Calculated properties

Task: estimate the r2SCAN meta-GGA result for RbKZn2P2 in P-3m1 (remark: without LO-TO splitting).
Answer: highest Γ-point phonon frequency 319 cm⁻¹

Q: What does r2SCAN meta-GGA give for delta-Pd2Al3 (remark: without LO-TO splitting)?
A: The highest Γ-point phonon frequency is 341 cm⁻¹.